{"compound": "scheelite-type LuVO₄", "space_group": "I4₁/a, no. 88", "system": "+3% strain applied along the [110] axis", "method": "DFT-PBEsol", "remark": "doubtful: two programs disagree under PBEsol", "extinction coefficient k at 193 nm": 1.065}